Calculated properties

crystal  symmetry  case  theory  remark  result
4H-SiC  P6<sub>3</sub>mc, hexagonal  nearest-neighbor Cl<sub>C</sub>–Be<sub>Si</sub> pair, energetically preferred configuration in each charge state  r²SCAN  its two charges lie on unlike sites or axes; not checked against measurements  (+1/0) CTL above the VBM 2.03 eV; linear pressure coefficient of ε(+1/0) − E<sub>VBM</sub> 8 meV/GPa; d[E<sub>C</sub> − ε(+1/0)]/dP -5 meV/GPa
α-quartz SiO2  P3221  C on Si's site next to F on O's site, net spin 0 μB at charge +1 and 1 μB at charge 0, in a metastable form at charge 0  DD-r2SCAN  -  (+1/0) CTL above the VBM 6.71 eV; donor ionization energy (+1/0) 3.87 eV
Ru1 Si1  Pm-3m, cubic  point defect Mo<sub>Ru</sub>  r²SCAN  not checked against measurements; may not be converged with the cell's size  heat of solution of molybdenum (references: bulk Mo and bulk Ru) 0.77 eV
gaseous Hf(OMe)4(SMe2)  -  name: (dimethyl sulfide)tetramethoxohafnium  binary-encounter-Bethe (BEB) theory on Hartree-Fock orbitals with an ωB97M-V threshold  not checked against measurements  σ<sub>ion</sub> (total, electron impact, 70 eV) 30.0 Å²; σ<sub>ion</sub> (total, electron impact, 100 eV) 29.8 Å²; σ<sub>ion</sub> (total, electron impact, 200 eV) 24.3 Å²; σ<sub>ion</sub> (total, electron impact, 500 eV) 14.5 Å²; σ<sub>ion</sub> (total, electron impact, 1000 eV) 8.89 Å²
a-InGaO (In:Ga = 1:1)  -  O atom (neighbours In at 2.04 Å (which has 5 O), In at 2.07 Å (5 O), In at 2.10 Å (5 O); 2.58 Å from the defect) at an O vacancy (charge +2; the missing O was bonded to 3 In and 1 Ga; nearest metals In at 2.4 Å, In at 2.5 Å, Ga at 2.7 Å, In at 2.7 Å and Ga at 3.2 Å)  r2SCAN ΔSCF  not checked against measurements; a learned potential made the glass; the structure isn't a minimum in HSE06; without the cell's charged background, about 0.2 eV higher per unit of positive charge  O 1s core-level binding energy shift relative to the O average in the defect-free film -0.17 eV
Y-doped antipolar orthorhombic Pbca HfO<sub>2</sub> with 6.25% Y on the cation sites and 1.56% charge-compensating O vacancies on the O sites  -  in-plane cell vectors of the polar phase's (001) plane scaled by +3% biaxial strain, own orientation of lowest energy, one special quasi-random Hf<sub>30</sub>Y<sub>2</sub>O<sub>63</sub> cell  r2SCAN+rVV10  not checked against measurements  shortest pseudocubic lattice parameter 4.904 Å; intermediate pseudocubic lattice parameter 5.185 Å; pseudocubic long-axis length 5.402 Å
tetragonal WB  -  monocrystalline, zero surface specularity, mean over crystallographic orientations  r2SCAN + spin-orbit coupling + a Boltzmann size-effect model  not checked against measurements; its bulk resistivity comes from a calculation that missed its lab check  295 K resistivity of a square nanowire, 5 nm × 5 nm cross-section 39.1 μΩ·cm; 295 K resistivity of a square nanowire, 10 nm × 10 nm cross-section 27.6 μΩ·cm; 295 K resistivity of a square nanowire, 20 nm × 20 nm cross-section 21.8 μΩ·cm; 295 K resistivity of a square nanowire, 50 nm × 50 nm cross-section 18.5 μΩ·cm
monoclinic HfO<sub>2</sub>  -  nearest-neighbor Lu<sub>Hf</sub>–F<sub>O</sub> pair, energetically preferred configuration in each charge state  HSEsol  not checked against measurements  relaxation volume in charge state -1 with the Fermi level at the valence band maximum 8.9 Å3; trace of the relaxation volume tensor for q = -1, E<sub>F</sub> at the CBM 7.1 Å3
rhombohedral LaAlO3  R-3c  N on O's site next to N on O's site, charge +1, C1 symmetry, local vibrational mode: the only one found about its light atoms, mainly a stretch of N-N  HSE06 at r2SCAN's lattice  its lab check passed, but had no case like this  harmonic wavenumber ν̃ 1107 cm^-1
a-GaZnO (Ga:Zn = 1:2)  -  O atom (neighbours Ga at 1.89 Å (which has 4 O), Zn at 1.99 Å (4 O), Zn at 2.00 Å (4 O), Zn at 2.11 Å (4 O)), quenched, defect-free, sample ID 6, 1 eV broadening applied, energy calibrant: measured ZnO peak  LAK with a full core hole on r2SCAN geometries  such values missed their lab check; a learned potential made the glass  O K-edge absorption onset at a cross section of 0.25 Mb 532.46 eV; center of mass of the O K-edge XAS spectrum between 528 and 548 eV 538.52 eV; O K-edge XANES peak energy (peak 1 of 2) 536.1 eV; energy of the 2nd of 2 peaks in the O K-edge XANES 545.9 eV
amorphous Si:H at 10 at.% H concentration (cell composition H<sub>12</sub>Si<sub>108</sub>)  -  reaction Si-Si + HCl → Si-Cl + H-Si of one molecule with one Si-Si bond, at the bond with the lowest TS energy found  r2SCAN on r2SCAN+rVV10 geometries  barely checked against measurements; a learned potential made the glass; probably about 0.2 eV too low, to judge by coupled cluster on molecules; the molecule may have easier ways to react; the attacked bond doesn't fully break  reaction barrier measured from the molecule's most stable state beside the bond 0.12 eV
reaction Zr(N(CH3)2)3(Cp)* → Zr(N(CH3)2)3* + (Cp)* on Si-terminated ZrSi2(021) (axes c < a < b)  -  -  RPBE//rev-vdW-DF2  this method puts whole depositions too far uphill  reaction energy for separately adsorbed reactants and products -0.03 eV
a-InGaO (In:Ga = 1:2)  -  O atom (bonded to 1 In and 3 Ga; 2.62 Å from the defect) at interstitial H (charge +1; as a hydroxyl; nearest metals Ga at 2.3 Å, In at 2.4 Å, In at 2.6 Å, Ga at 2.7 Å and In at 2.9 Å)  r²SCAN  not checked against measurements; a learned potential made the glass; without the cell's charged background, about 0.2 eV higher per unit of positive charge; with the core hole its sign may differ  initial-state O 1s core-level shift (CLS) from the mean O binding energy in the defect-free film 0.34 eV; initial-state ΔBE(O 1s) vs. the same atom without the defect 0.22 eV
reaction HfCp2(NH)* → HfCp(NH)* + (Cp)* on Hf/N-terminated HfN(100)  -  -  harmonic transition-state theory on optB88-vdW//rev-vdW-DF2  the same calculation in rev-vdW-DF2 missed its lab check on barriers  log10 of the reverse rate constant in s⁻¹ at 300 °C, per site at unit coverages 8.2
β-ZrF4(100) with one added ZrF4 unit  -  ligand transfer F* + Zn(C2H5)2 → C2H5* + ZnF(C2H5), which hands C2H5 to the added Zr atom (originally bonded to 6 F), 1.54 nm² cell  r2SCAN+rVV10  not checked against measurements; the product has a lower form  reaction energy from the separated reactants to the separated products 1.64 eV; energy of the desorbed gaseous product relative to its adsorbed state 2.44 eV
reaction SiBr* + H* → HBr* + Si* on Mo/Si-terminated tetragonal MoSi2(110)  -  -  harmonic transition-state theory on optB88-vdW//rev-vdW-DF2  the same calculation in rev-vdW-DF2 missed its lab check on barriers; the path's real top is probably higher; only an estimate, as no saddle converged  log10 of the forward rate constant in site⁻¹ s⁻¹ at 200 °C and unit coverages -0.7; log10 of the forward rate constant in site⁻¹ s⁻¹ at 300 °C and unit coverages 1.6; log10 of the forward rate constant in site⁻¹ s⁻¹ at 400 °C and unit coverages 3.2; log10 of the reverse rate constant in s⁻¹ at 300 °C, per site at unit coverages 9.2
the aqueous cleavage of the Ti-N bond of Ti(OH)3-NH2 (a cluster model of the oxidised surface of a nitride of Ti) by HF2⁻  -  3 further explicit waters, etchant at 1 mol/L, a path on which the metal first binds the new group  ωB97M-V/C-PCM//B3LYP-D4  this method missed its lab check; includes the metal's uptake of water; the metal may hold too few waters  reactant-complex free energy at 25 °C, referenced to the free reactants -10.1 kJ/mol; G<sub>rel</sub> of the 1st intermediate (intact bond, new metal-bound group other than H2O, T = 25 °C, referenced to separated reactants) -46.7 kJ/mol; free energy of the second transition state (formation of the Ti–F bond) relative to the isolated reactants at 25 °C -25.0 kJ/mol
Cu  Fm-3m, cubic  nearest-neighbor Va<sub>Cu</sub>–N<sub>i</sub> pair  PBEsol  not checked against measurements  formation energy above that of the most favorable N site 0.89 eV
pristine C54 TiSi<sub>2</sub>(001)  -  P atom (bonded to 2 Si and 2 Ti of the surface) of reacted PCl3 (split into P (on Si and Ti) and 3 × Cl (on Ti)), surface coverage 0.64 nm⁻²  PBEsol ΔSCF on r2SCAN+rVV10 geometries  not checked against measurements; the thin slab distorts; the surface is metastable, as it has a lower form; other products may be lower  E<sub>B</sub>(P 2p3/2) + Φ(adsorbate-free surface) − E<sub>B</sub>(P 2p3/2 of P bonded to 3 Cl in gas-phase PCl<sub>3</sub>) -7.27 eV
a-InZnO (In:Zn = 1:3)  -  O atom (of a hydroxyl; neighbours Zn at 2.12 Å (which has 4 O), In at 2.21 Å (6 O), In at 2.27 Å (4 O); H at 0.969 Å; 0.97 Å from the defect) at an O vacancy holding two H (charge +2; as one H on metal and a hydroxyl; the missing O was bonded to 1 In and 3 Zn; nearest metals In at 1.9 Å, Zn at 2.2 Å, Zn at 2.2 Å, Zn at 2.3 Å and In at 3.3 Å)  r2SCAN ΔSCF  a learned potential made the glass; without the cell's charged background, about 0.2 eV higher per unit of positive charge  O 1s core-level binding energy shift relative to the O average in the defect-free film 2.00 eV
amorphous multicomponent oxide with In, Ga and Zn cations in a mole ratio of 2:1:3  -  O atom (bonded to 3 In and 1 Zn; 2.65 Å from the defect) at an O vacancy (charge 0; the missing O was bonded to 2 In and 2 Zn; nearest metals Zn at 1.4 Å, In at 1.8 Å, Zn at 1.9 Å, In at 2.5 Å and In at 3.5 Å)  r²SCAN  such values missed their lab check; a learned potential made the glass  ¹⁷O quadrupolar coupling constant C_Q 1.01 MHz; η<sub>Q</sub> 0.84
amorphous Si3N4 with 4.3 F and 4.3 NH per nm²  -  etch step H(g) → H (on the site's neighbour N), with none of the surface's bonds parted (the first reaction of H• near the Si-N back bond (to *NH) of (*N)2(*NH)SiF), near the site: one N that starts bonded to H at 1.01, Si at 1.69 and Si at 1.71 Å, 1.16 nm² cell  r2SCAN+rVV10  its edge-sharing tetrahedra may be unusually reactive; one patch of a glass that a learned potential made; one site of one small amorphous model; the surface is metastable, as it has a lower form  outward supercell dipole with surface-bound products minus that of the starting surface 0.06 e Å
post-reactive complex in the gas-phase abstraction reaction of Zn(CH<sub>3</sub>)<sub>2</sub> with NH<sub>2</sub> to give Zn(CH<sub>2</sub>)(CH<sub>3</sub>) and NH<sub>3</sub>  -  S = 1/2  PW6B95-D3(BJ)//ωB97X-D3(BJ)  not checked against measurements  298 K enthalpy referenced to the isolated reactants -55.6 kJ/mol
pre-reactive complex in the gas-phase insertion reaction of Ta(CH<sub>3</sub>)<sub>3</sub>Cl<sub>2</sub> with GeH<sub>2</sub> to give Ta(GeH<sub>2</sub>CH<sub>3</sub>)(CH<sub>3</sub>)<sub>2</sub>Cl<sub>2</sub>  -  S = 0  r2SCAN-D4//ωB97X-D3(BJ)  not checked against measurements  298 K enthalpy referenced to the isolated reactants -96.8 kJ/mol
loss of one H atom from adsorbed CH<sub>3</sub>CH<sub>2</sub>OH to the Pt(111) surface, leaving CH<sub>2</sub>CH<sub>2</sub>OH* and H*  -  -  harmonic transition-state theory on rev-vdW-DF2  this method missed its lab check on barriers  log10 of the forward rate constant in s⁻¹ at 200 °C 5.0; log10 of the forward rate constant in s⁻¹ at 300 °C 6.2; log10 of the forward rate constant in s⁻¹ at 400 °C 7.0; log10 of the reverse rate constant in s⁻¹ at 300 °C, per site at unit coverages 5.4; common logarithm of the reaction probability per molecule striking the surface from the gas at 300 °C -4.5
regular Si-Si bond with added H and OH near the interface of SiO2 on Si0.75Ge0.25(001) strained to Si  -  distance from interface 1 into the Si<sub>0.75</sub>Ge<sub>0.25</sub>: 1.6 Å  r²SCAN  one site in one model; a lower structure may be missing; its depth differs with its charge; not checked against measurements  binding energy (positive if bound) relative to a free H atom and a free OH radical (charge +2 before and after) 6.36 eV; binding energy (positive if bound) relative to a free H atom and a free OH radical (charge +1 before and after) 6.16 eV; binding energy (positive if bound) relative to a free H atom and a free OH radical (charge 0 before and after) 5.60 eV; binding energy (positive if bound) relative to a free H atom and a free OH radical (Fermi level at the VBM of Si0.75Ge0.25) 5.60 eV; binding energy (positive if bound) relative to a free H atom and a free OH radical (Fermi level at mid-gap of Si0.75Ge0.25) 5.60 eV; binding energy (positive if bound) relative to a free H atom and a free OH radical (Fermi level at the CBM of Si0.75Ge0.25) 5.60 eV
bare WC(0001), ending in W  -  ordered monolayer of the carboxylic acid C13H26O2 (R-COOH → RCOO* + ½ H2, R = dodecyl), 1-molecule cell, 4.55 molecules/nm²  BEEF-vdW on rev-vdW-DF2 geometries  this kind of calculation missed its lab check; such changes were mostly too negative; a carboxylate has bent over, and binds through its carbon too  ΔΦ -0.48 eV
Al1 N1  -  nearest-neighbor Va<sub>N</sub>–Y<sub>Al</sub> pair, charge -2, spin 1/2, about Cs symmetry, nucleus: N with 4 Al at 1.86 to 1.99 Å, 3.53 Å from the atom with the most spin, mean of 2 alike  r2SCAN on HSE06 geometries  the sign means little, as η is near 1  ¹⁴N quadrupole coupling constant e²qQ/h -0.27 MHz
ferroelectric o-phase (Pca21) Hf<sub>0.5</sub>Zr<sub>0.5</sub>O<sub>2</sub> (001) layer between two grounded Ti-terminated TiN (111) contacts  -  8 cation planes thick, ordered alloy, rock-salt TiN strained to fit the film, abrupt single-domain model, polarization counted from cubic fluorite, polarized from bottom to top, with one added H atom between cation planes 1 and 2 from the bottom, one per 79 Å², neutral cell  spin-polarized r2SCAN+rVV10 on geometries relaxed without spin  not checked against measurements; the defect may be spread over several sites; the film became distorted at an interface  uncorrected E<sub>form</sub> of the added H (reference H<sub>2</sub>, 0 K) 0.17 eV
Ga1 In1 O4 Zn1  P2/m, monoclinic  point defect Mn<sub>Ga</sub>, Ga and Zn ordered in rows, charge -1, spin 5/2, about Cs symmetry, nucleus: Zn with 4 O at 1.93 to 2.01 Å, 3.33 Å from the atom with the most spin, mean of 2 alike  DD-PBE0 on HSE06 geometries  the isotropic part lacks core polarization  isotropic part of the zinc-67 hyperfine coupling 0.98 MHz; ⁶⁷Zn anisotropic hyperfine constant b (A∥ = a + 2b) 0.13 MHz
Hf<sub>0.5</sub>Zr<sub>0.5</sub>O<sub>2</sub>:Sr,Ta (6.25 and 12.5 cat%, respectively) in the monoclinic P21/c phase  -  fully relaxed, single Hf<sub>13</sub>Zr<sub>13</sub>Ta<sub>4</sub>Sr<sub>2</sub>O<sub>64</sub> SQS  LDA  not checked against measurements  shortest pseudocubic lattice parameter 5.084 Å; intermediate pseudocubic lattice parameter 5.172 Å; pseudocubic long-axis length 5.227 Å
rutile TiO<sub>2</sub> codoped with 2 Y_Ti and 1 W_Ti per 16 f.u.  -  stress-free P1 phase, most stable arrangement tested, ideal rutile frame with a ≤ b, single-domain state at fixed strain and 0 K  LDA  the same calculation in r2SCAN+rVV10 missed its lab check; the rutile cell can't hold a distortion that may lower it; the cell is polar, so this may be a frozen ferroelectric's response; undoped rutile TiO2 comes out much too soft  dielectric constant along b between fields of ±1 MV/cm 136; induced polarization along b at 1 MV/cm (stiffer sense) 9.70 μC cm⁻²; stored energy density at 1 MV/cm along the b axis for the stiffer field polarity 4.71 J/cm³; field-induced polarization at 1 MV/cm along b in the softer sense 14.14 μC cm⁻²; ESD at 1 MV/cm along b (softer bias polarity) 7.71 J/cm³